Calculated properties

Task: estimate the r2SCAN result for cubic LuMgPtIn (F-43m, no. 216).
Answer: E_f -0.71 eV per atom

Q: What does r²SCAN+rVV10 give for tetragonal CdAu2O4 (I4_1/a, no. 88)?
A: The E_f is -0.63 eV per atom.

Task: estimate the r2SCAN result for monoclinic SrAlSbTe4 (P2/c, no. 13).
Answer: E_f -0.78 eV per atom

Q: What does r2SCAN give for triclinic Cs3V2O5F4 (P1, no. 1)?
A: The E_f is -2.69 eV per atom.